Simulation summary

magnesium indium selenide (space group No. 166), element: Se
functional: r2SCAN, initial state alone
mean Se 3d5/2 core-electron binding energy (CEBE) neglecting final-state effects: 52.65 eV
maximum Se 3d5/2 BE difference between sites (initial-state estimate): 1.17 eV

Al2GeSe3Br2 (space group No. 164), element: Se
functional: r2SCAN, initial state alone
mean Se 3d5/2 core-electron binding energy (CEBE) neglecting final-state effects: 54.97 eV
maximum Se 3d5/2 BE difference between sites (initial-state estimate): 1.59 eV

titanium triselenide (space group No. 11), element: Se
functional: r2SCAN, initial state alone
mean Se 3d5/2 core-electron binding energy (CEBE) neglecting final-state effects: 53.75 eV
maximum Se 3d5/2 BE difference between sites (initial-state estimate): 0.91 eV